DFT results

- monoclinic HfW2O8 (hafnium tungstate) (space group C2/m, #12): a learned potential, harmonic, on a structure that the potential relaxed and DFT didn't wavenumber of the lowest-lying q = 0 optical phonon computed with an ML potential (negative for an unstable mode) -173 1/cm, highest zone-centre mode wavenumber from an ML force field neglecting LO/TO splitting 1046 1/cm, phonon ω_min over cell-doubling q (ML potential, < 0 if imaginary) -180 1/cm, most negative phonon frequency (MLIP, 0 if no imaginary modes) -180 1/cm, maximum phonon frequency (machine-learning potential) 1059 1/cm
- rhombohedral MoO2F2 (molybdenum difluoride dioxide) (space group R-3c, #167): a learned potential, harmonic, on a structure that the potential relaxed and DFT didn't wavenumber of the lowest-lying q = 0 optical phonon computed with an ML potential (negative for an unstable mode) -38 1/cm, highest zone-centre mode wavenumber from an ML force field neglecting LO/TO splitting 1053 1/cm, phonon ω_min over cell-doubling q (ML potential, < 0 if imaginary) -36 1/cm, most negative phonon frequency (MLIP, 0 if no imaginary modes) -38 1/cm, maximum phonon frequency (machine-learning potential) 1053 1/cm
- monoclinic ReV5N3 (space group Cm, #8): a learned potential, harmonic, on a structure that the potential relaxed and DFT didn't wavenumber of the lowest-lying q = 0 optical phonon computed with an ML potential (negative for an unstable mode) 146 1/cm, highest zone-centre mode wavenumber from an ML force field neglecting LO/TO splitting 709 1/cm, phonon ω_min over cell-doubling q (ML potential, < 0 if imaginary) 95 1/cm, most negative phonon frequency (MLIP, 0 if no imaginary modes) 0 1/cm, maximum phonon frequency (machine-learning potential) 711 1/cm, average phonon frequency from a machine-learning interatomic potential 366 1/cm
- orthorhombic Ni2TcMoTa2B4 (space group Pmm2, #25): a learned potential, harmonic, on a structure that the potential relaxed and DFT didn't wavenumber of the lowest-lying q = 0 optical phonon computed with an ML potential (negative for an unstable mode) 141 1/cm, highest zone-centre mode wavenumber from an ML force field neglecting LO/TO splitting 664 1/cm, phonon ω_min over cell-doubling q (ML potential, < 0 if imaginary) 89 1/cm, most negative phonon frequency (MLIP, 0 if no imaginary modes) 0 1/cm, maximum phonon frequency (machine-learning potential) 664 1/cm, average phonon frequency from a machine-learning interatomic potential 345 1/cm
- monoclinic CrCaP2O7 (space group C2, #5): a learned potential, harmonic, on a structure that the potential relaxed and DFT didn't wavenumber of the lowest-lying q = 0 optical phonon computed with an ML potential (negative for an unstable mode) 101 1/cm, highest zone-centre mode wavenumber from an ML force field neglecting LO/TO splitting 1143 1/cm, phonon ω_min over cell-doubling q (ML potential, < 0 if imaginary) -77 1/cm, most negative phonon frequency (MLIP, 0 if no imaginary modes) -77 1/cm, maximum phonon frequency (machine-learning potential) 1231 1/cm
- Zr3NbNi2N (space group Fd-3m), element: Nb: a learned potential, harmonic, on a structure that the potential relaxed and DFT didn't wavenumber of the lowest-lying q = 0 optical phonon computed with an ML potential (negative for an unstable mode) 72 1/cm, highest zone-centre mode wavenumber from an ML force field neglecting LO/TO splitting 553 1/cm, phonon ω_min over cell-doubling q (ML potential, < 0 if imaginary) 69 1/cm, most negative phonon frequency (MLIP, 0 if no imaginary modes) 0 1/cm, maximum phonon frequency (machine-learning potential) 553 1/cm, average phonon frequency from a machine-learning interatomic potential 219 1/cm
- orthorhombic TiMgCuO4 (space group Imma, #74): a learned potential, harmonic, on a structure that the potential relaxed and DFT didn't wavenumber of the lowest-lying q = 0 optical phonon computed with an ML potential (negative for an unstable mode) -98 1/cm, highest zone-centre mode wavenumber from an ML force field neglecting LO/TO splitting 709 1/cm, phonon ω_min over cell-doubling q (ML potential, < 0 if imaginary) -93 1/cm, most negative phonon frequency (MLIP, 0 if no imaginary modes) -98 1/cm, maximum phonon frequency (machine-learning potential) 737 1/cm
- tetragonal RbNbO3 (rubidium niobate) (space group P4mm, #99): a learned potential, harmonic, on a structure that the potential relaxed and DFT didn't wavenumber of the lowest-lying q = 0 optical phonon computed with an ML potential (negative for an unstable mode) -186 1/cm, highest zone-centre mode wavenumber from an ML force field neglecting LO/TO splitting 676 1/cm, phonon ω_min over cell-doubling q (ML potential, < 0 if imaginary) -175 1/cm, most negative phonon frequency (MLIP, 0 if no imaginary modes) -186 1/cm, maximum phonon frequency (machine-learning potential) 885 1/cm
- KNa2SrFe2P3O12 (space group C2/c): a learned potential, harmonic, on a structure that the potential relaxed and DFT didn't wavenumber of the lowest-lying q = 0 optical phonon computed with an ML potential (negative for an unstable mode) 49 1/cm, highest zone-centre mode wavenumber from an ML force field neglecting LO/TO splitting 1155 1/cm, phonon ω_min over cell-doubling q (ML potential, < 0 if imaginary) 26 1/cm, most negative phonon frequency (MLIP, 0 if no imaginary modes) 0 1/cm, maximum phonon frequency (machine-learning potential) 1179 1/cm, average phonon frequency from a machine-learning interatomic potential 420 1/cm
- orthorhombic OsRu2Ti3P3 (space group Amm2, #38): a learned potential, harmonic, on a structure that the potential relaxed and DFT didn't wavenumber of the lowest-lying q = 0 optical phonon computed with an ML potential (negative for an unstable mode) 71 1/cm, highest zone-centre mode wavenumber from an ML force field neglecting LO/TO splitting 424 1/cm, phonon ω_min over cell-doubling q (ML potential, < 0 if imaginary) 59 1/cm, most negative phonon frequency (MLIP, 0 if no imaginary modes) 0 1/cm, maximum phonon frequency (machine-learning potential) 441 1/cm, average phonon frequency from a machine-learning interatomic potential 238 1/cm
- hexagonal Zn3Fe (space group P63/mmc, #194): a learned potential, harmonic, on a structure that the potential relaxed and DFT didn't wavenumber of the lowest-lying q = 0 optical phonon computed with an ML potential (negative for an unstable mode) 103 1/cm, highest zone-centre mode wavenumber from an ML force field neglecting LO/TO splitting 241 1/cm, phonon ω_min over cell-doubling q (ML potential, < 0 if imaginary) 73 1/cm, most negative phonon frequency (MLIP, 0 if no imaginary modes) 0 1/cm, maximum phonon frequency (machine-learning potential) 242 1/cm, average phonon frequency from a machine-learning interatomic potential 153 1/cm
- ZrMo2O8 (space group P-3m1): a learned potential, harmonic, on a structure that the potential relaxed and DFT didn't wavenumber of the lowest-lying q = 0 optical phonon computed with an ML potential (negative for an unstable mode) 22 1/cm, highest zone-centre mode wavenumber from an ML force field neglecting LO/TO splitting 1022 1/cm, phonon ω_min over cell-doubling q (ML potential, < 0 if imaginary) -20 1/cm, most negative phonon frequency (MLIP, 0 if no imaginary modes) -20 1/cm, maximum phonon frequency (machine-learning potential) 1033 1/cm
- orthorhombic Ta5B3C2 (space group Cmcm, #63): a learned potential, harmonic, on a structure that the potential relaxed and DFT didn't wavenumber of the lowest-lying q = 0 optical phonon computed with an ML potential (negative for an unstable mode) 49 1/cm, highest zone-centre mode wavenumber from an ML force field neglecting LO/TO splitting 715 1/cm, phonon ω_min over cell-doubling q (ML potential, < 0 if imaginary) 25 1/cm, most negative phonon frequency (MLIP, 0 if no imaginary modes) 0 1/cm, maximum phonon frequency (machine-learning potential) 716 1/cm, average phonon frequency from a machine-learning interatomic potential 377 1/cm
- monoclinic CaTiSiO5 (calcium titanium silicate) (space group P21/c, #14), element: Ca: a learned potential, harmonic, on a structure that the potential relaxed and DFT didn't wavenumber of the lowest-lying q = 0 optical phonon computed with an ML potential (negative for an unstable mode) 76 1/cm, highest zone-centre mode wavenumber from an ML force field neglecting LO/TO splitting 1029 1/cm, phonon ω_min over cell-doubling q (ML potential, < 0 if imaginary) 49 1/cm, most negative phonon frequency (MLIP, 0 if no imaginary modes) 0 1/cm, maximum phonon frequency (machine-learning potential) 1081 1/cm, average phonon frequency from a machine-learning interatomic potential 447 1/cm
- (SF3)(BF4) (space group R3): a learned potential, harmonic, on a structure that the potential relaxed and DFT didn't wavenumber of the lowest-lying q = 0 optical phonon computed with an ML potential (negative for an unstable mode) 63 1/cm, highest zone-centre mode wavenumber from an ML force field neglecting LO/TO splitting 1182 1/cm, phonon ω_min over cell-doubling q (ML potential, < 0 if imaginary) 15 1/cm, most negative phonon frequency (MLIP, 0 if no imaginary modes) 0 1/cm, maximum phonon frequency (machine-learning potential) 1238 1/cm, average phonon frequency from a machine-learning interatomic potential 436 1/cm
- cubic NF3 (nitrogen trifluoride) (space group Pa-3, #205): a learned potential, harmonic, on a structure that the potential relaxed and DFT didn't wavenumber of the lowest-lying q = 0 optical phonon computed with an ML potential (negative for an unstable mode) -16 1/cm, highest zone-centre mode wavenumber from an ML force field neglecting LO/TO splitting 1053 1/cm, phonon ω_min over cell-doubling q (ML potential, < 0 if imaginary) -7 1/cm, maximum phonon frequency (machine-learning potential) 1053 1/cm
- triclinic Al2TiO5 (aluminum titanate) (space group P-1, #2): a learned potential, harmonic, on a structure that the potential relaxed and DFT didn't wavenumber of the lowest-lying q = 0 optical phonon computed with an ML potential (negative for an unstable mode) 120 1/cm, highest zone-centre mode wavenumber from an ML force field neglecting LO/TO splitting 892 1/cm, phonon ω_min over cell-doubling q (ML potential, < 0 if imaginary) 80 1/cm, maximum phonon frequency (machine-learning potential) 1000 1/cm, average phonon frequency from a machine-learning interatomic potential 469 1/cm, zero-point energy from a machine-learned potential 87.2 meV atom⁻¹
- LiGaAl2O5 (space group Ima2): a learned potential, harmonic, on a structure that the potential relaxed and DFT didn't wavenumber of the lowest-lying q = 0 optical phonon computed with an ML potential (negative for an unstable mode) -150 1/cm, highest zone-centre mode wavenumber from an ML force field neglecting LO/TO splitting 866 1/cm, phonon ω_min over cell-doubling q (ML potential, < 0 if imaginary) -104 1/cm, most negative phonon frequency (MLIP, 0 if no imaginary modes) -150 1/cm, maximum phonon frequency (machine-learning potential) 967 1/cm
- monoclinic Mo2CuO7 (space group C2/m, #12): a learned potential, harmonic, on a structure that the potential relaxed and DFT didn't wavenumber of the lowest-lying q = 0 optical phonon computed with an ML potential (negative for an unstable mode) -169 1/cm, highest zone-centre mode wavenumber from an ML force field neglecting LO/TO splitting 1006 1/cm, phonon ω_min over cell-doubling q (ML potential, < 0 if imaginary) -165 1/cm, most negative phonon frequency (MLIP, 0 if no imaginary modes) -169 1/cm, maximum phonon frequency (machine-learning potential) 1018 1/cm
- monoclinic Sc3S4 (space group C2/m, #12): a learned potential, harmonic, on a structure that the potential relaxed and DFT didn't wavenumber of the lowest-lying q = 0 optical phonon computed with an ML potential (negative for an unstable mode) 148 1/cm, highest zone-centre mode wavenumber from an ML force field neglecting LO/TO splitting 357 1/cm, phonon ω_min over cell-doubling q (ML potential, < 0 if imaginary) 65 1/cm, most negative phonon frequency (MLIP, 0 if no imaginary modes) 0 1/cm, maximum phonon frequency (machine-learning potential) 367 1/cm, average phonon frequency from a machine-learning interatomic potential 239 1/cm
- RhB (space group F-43m): a learned potential, harmonic, on a structure that the potential relaxed and DFT didn't wavenumber of the lowest-lying q = 0 optical phonon computed with an ML potential (negative for an unstable mode) 587 1/cm, highest zone-centre mode wavenumber from an ML force field neglecting LO/TO splitting 587 1/cm, phonon ω_min over cell-doubling q (ML potential, < 0 if imaginary) 67 1/cm, most negative phonon frequency (MLIP, 0 if no imaginary modes) 0 1/cm, maximum phonon frequency (machine-learning potential) 671 1/cm, average phonon frequency from a machine-learning interatomic potential 357 1/cm
- trigonal Hg3Au2Pd3Na (space group P-3m1, #164), element: Na: a learned potential, harmonic, on a structure that the potential relaxed and DFT didn't wavenumber of the lowest-lying q = 0 optical phonon computed with an ML potential (negative for an unstable mode) 28 1/cm, highest zone-centre mode wavenumber from an ML force field neglecting LO/TO splitting 253 1/cm, phonon ω_min over cell-doubling q (ML potential, < 0 if imaginary) -1 1/cm, maximum phonon frequency (machine-learning potential) 253 1/cm
- monoclinic NbAlSrO5 (space group C2/c, #15): a learned potential, harmonic, on a structure that the potential relaxed and DFT didn't wavenumber of the lowest-lying q = 0 optical phonon computed with an ML potential (negative for an unstable mode) 63 1/cm, highest zone-centre mode wavenumber from an ML force field neglecting LO/TO splitting 943 1/cm, phonon ω_min over cell-doubling q (ML potential, < 0 if imaginary) 39 1/cm, most negative phonon frequency (MLIP, 0 if no imaginary modes) 0 1/cm, maximum phonon frequency (machine-learning potential) 945 1/cm, average phonon frequency from a machine-learning interatomic potential 392 1/cm
- triclinic Na4CaFe3P4O16 (space group P-1, #2): a learned potential, harmonic, on a structure that the potential relaxed and DFT didn't wavenumber of the lowest-lying q = 0 optical phonon computed with an ML potential (negative for an unstable mode) 69 1/cm, highest zone-centre mode wavenumber from an ML force field neglecting LO/TO splitting 1143 1/cm, phonon ω_min over cell-doubling q (ML potential, < 0 if imaginary) -28 1/cm, most negative phonon frequency (MLIP, 0 if no imaginary modes) -28 1/cm, maximum phonon frequency (machine-learning potential) 1165 1/cm